Calculated properties

formula  case  theory  remark  hydrogen binding energy with respect to interstitial H 5.3 Å into amorphous In3GaZn2O8 (positive = bound), Fermi level at the conduction-band minimum of amorphous In3GaZn2O8 [eV]
defect complex of N_O and H near the interface of amorphous Al2O3 on amorphous In3GaZn2O8  d_int = 6.9 Å (in a-In3GaZn2O8, from interface #1)  HSE06 hybrid DFT  one site in one model; not checked against measurements  0.20